First-principles data

When AlB2-type YB₂(101̄1) surface (space group P6/mmm) (15.9 Å thick film) is calculated with HSE12 (remark: doubtful: it includes the strain energy of another functional's geometry), the specific surface energy is 1.9 J/m^2.